We ran r2SCAN on HSE06 geometries on Cl on O's site next to N on O's site in monoclinic ZrO2 [P21/c] (charge -1, spin 1/2, on the O site with 4 Zr at a mean 2.21 Å and the O site with 3 Zr at a mean 2.09 Å, about C1 symmetry, nucleus: Zr with 7 O at 2.06 to 2.28 Å, 3.11 Å from the atom with the most spin) (remark: hardly checked against measurements for such a metal; the orbital term is left out, and may be large; the isotropic part lacks core polarization; in a test radical the isotropic part was over 25% off the all-electron value) and found that its ⁹¹Zr anisotropic hyperfine coupling constant b (A∥ = a + 2b) is -6.47 MHz.
We ran r2SCAN on HSE06 geometries on a gallium–nitrogen defect pair (Ga_Hf–N_O) in ordered Hf0.5Zr0.5O2 [No. 7] (polar orthorhombic phase, Hf and Zr in alternate (001) planes, charge +1, spin 1/2, on the O site with 2 Hf and 1 Zr at a mean 2.11 Å, about C1 symmetry, nucleus: Zr with 7 O at 2.04 to 2.31 Å, 3.08 Å from the atom with the most spin) (remark: the isotropic part lacks core polarization; in a test radical the isotropic part was over 25% off the all-electron value) and found that its ⁹¹Zr anisotropic hyperfine coupling constant b (A∥ = a + 2b) is -2.74 MHz.
When a zirconium–zirconium defect pair (Zr_Al–Zr_Al) in corundum (Al2O3) (charge -1, spin 1/2, about Ci symmetry, nucleus: Zr with 6 O at 2.07 to 2.23 Å, part of the defect and with the most spin, mean of 2 alike) is calculated with hybrid DFT (HSE06) (remark: hardly checked against measurements for such a metal; the orbital term is left out, and may be large; the isotropic part lacks core polarization), the ⁹¹Zr anisotropic hyperfine coupling constant b (A∥ = a + 2b) is 11.0 MHz.